Calculated properties

Calculations on Sn incorporated on the In sublattice (SnIn) (site 1 of 6) in monoclinic In3P2Sb (#8) (on 1 of 18 sublattice sites) with MS0 (remark: doubtful: it includes the strain energy of another functional's geometry) yield a ΔE_sub of 0.91 eV.

Calculations on Sr at a substitutional site (SrTi) in hcp Ti (3.12% Sr doping) with r2SCAN yield a lattice constant a of 2.966 Å, a lattice constant c of 4.670 Å, an average distance from the dopant site to its 12 nearest neighbors of 3.061 Å and a relative change in volume per atom of 2.751 %.

Calculations on Ca4IrCu (C2/c) with vdW-DF3-opt1 (remark: doubtful: it includes the strain energy of another functional's geometry) yield an E_form of -0.26 eV/atom.

Calculations on H6Cu3ZnO6Cl2 (P-3m1) with PBEsol+U yield a theoretical largest Eg near the Fermi energy of 1.905 eV and a theoretical E_gap (HOMO-LUMO) of 1.905 eV.

Calculations on monoclinic Pb2Ta2O7 (#12) with SevenNet-l3i5 (machine-learned potential) yield an atomic volume of 18.7 Å³/atom.

With PBEsol+DMFT, we obtain for H substituting for O (site 2 of 3) in Ti8CO4 (P-4m2) (1 in 8) a maximum dynamically screened moment of a d shell in the paramagnetic state of 0.142 μ_B and an instantaneous d-shell moment (maximum over sites) of 1.625 μ_B.

Calculations on the (100) surface of GaAl4P4As (Imm2) (5.8 Å film) with N12-SX (remark: doubtful: it includes the strain energy of another functional's geometry) yield a surface energy of 0.99 J m⁻².

Calculations on a neutral I vacancy (VI) (next to 1 Cs, 3 In and 2 Tl) in monoclinic CsTlIn2I4 (#10) (32-atom supercell, elemental reference states) with WC (remark: doubtful: it includes the strain energy of another functional's geometry) yield a formation energy E_f of 3.07 eV.

With r2SCAN+D3(BJ)-ATM+SOC, we obtain for a neutral Sc vacancy (VSc) (9-fold site) in monoclinic Sc3IrGa3 (#12) (periodic cell with 42 atoms) an electronic density of states near the Fermi level (within about 0.4 eV) of 0.615 states/eV per atom.

Calculations on Pt12AlGa3 (P-42m) with BEEF-vdW (remark: doubtful: it includes the strain energy of another functional's geometry) yield an E_form of -0.48 eV/atom.

With SCAN, we obtain for a neutral Mg self-interstitial (Mg_i) in cubic Mg3AuN (#221) (periodic cell with 40 atoms) (remark: doubtful) an electronic density of states near the Fermi level (within about 0.4 eV) of 0.291 states/eV per atom.

With HSE06, we obtain for Pb incorporated on the Ag sublattice (PbAg) in rhombohedral Ag3AuSe2 (#155) (on 1 of 12 sublattice sites) (remark: doubtful: it includes the strain energy of another functional's geometry) a ΔE_sub of 0.72 eV.